First-principles data

rev-vdW-DF2//r2SCAN+rVV10 predicts that HF adsorbed on amorphous SiO2 with 4.1 Si-CH3 per nm² (coverage 0.69 per nm², intact) (remark: not checked against measurements; one small patch, and a learned potential made the glass) has a ΔE_ads (negative means binding) of -0.40 eV.